{"formula": "amorphous In-Ga-Zn-O (In:Ga:Zn = 1:1:2)", "case": "Zn atom (bonded to 4 O; 2.51 Å from the defect) at interstitial H (charge -1; as a hydroxyl; nearest metals Zn at 2.4 Å, Zn at 2.5 Å, Zn at 2.6 Å, In at 2.8 Å and Zn at 3.1 Å)", "xc": "DFT-r2SCAN", "remark": "such values missed their lab check; a learned potential made the glass; it may ionize in a larger cell; metals trap two of the electrons, and in HSE06 such forms are almost never as stable as charge +1", "⁶⁷Zn quadrupole coupling constant (C_Q) [MHz]": 30.2, "EFG asymmetry parameter η": 0.79}
{"formula": "reaction Mo((CH3)3CN)2(N(CH3)2)2* + H* → Mo((CH3)3CN)2(N(CH3)2)* + HN(CH3)2* on Mo(110) precovered with 9.1 H per nm²", "case": "in-plane cell area 1.75 nm²", "xc": "harmonic transition-state theory on RPBE//rev-vdW-DF2", "remark": "the barrier may be too low, as DFT didn't follow the whole path; DFT didn't follow the whole path; may be too fast, as any rise to the separated fragments isn't counted", "log10 of the forward reaction rate per site in s⁻¹ at unit coverages and 200 °C": 0.0, "log10 of the forward reaction rate per site in s⁻¹ at unit coverages and 300 °C": 2.4, "log10 of the forward reaction rate per site in s⁻¹ at unit coverages and 400 °C": 4.1}
{"formula": "gaseous In(dmp)", "case": "name: (3-dimethylaminopropyl)indium", "xc": "ωB97X-D3(BJ)", "net Hirshfeld charge on the In atom [e]": 0.11, "Hirshfeld charge on the 3-dimethylaminopropyl ligand [e]": -0.11}
{"formula": "XeF2/O-terminated TiN(111), O filling the next N layer, one in three O bearing H", "case": "coverage 1.08 per nm², reacted: split into Xe (unbound) and 2 × F (on Ti), 2 Xe-F bonds opened", "xc": "r²SCAN+rVV10", "remark": "an idealized termination", "E_ads,nl (nonlocal dispersion part of the adsorption energy) [eV]": -0.10}